Computed values

tetragonal titanium trialuminide (Al3Ti) [I4/mmm], N_i-V_Al associate, vacant Al 2b site, D0_22 (TiAl3-type) lattice
functional: DFT-PBEsol
remark: not checked against measurements
ΔEf relative to the most stable N site (Al-rich limit set by E_f = 0 for a native defect): 1.75 eV
ΔEf relative to the most stable N site (Ti-rich limit set by E_f = 0 for a native defect): 1.13 eV
defect formation energy relative to the lowest-energy N site, with chemical potentials halfway between their extremes: 1.44 eV